DFT results

Ge5C [P3m1]; GGA-PBEsol; V/N: 19.2 Å3/atom
intermetallic HfZr₃Al₁₂ [Amm2, #38]; SevenNet-0 (machine-learned potential); mixing energy relative to ZrAl₃ and HfAl₃ in the Fmmm structure: 0.317 meV per atom